According to PBE+D3(BJ), the (11-20) surface of GaAl3O6 [R-3] (9.7 Å film) has an electron affinity χ of 4.29 eV.

According to DFT (LDA), the (100) surface of CaBe2Ge2 [P4/nmm] (6.0 Å film) has a density of states within about 0.2 eV of the Fermi energy of 0.397 states/eV per atom.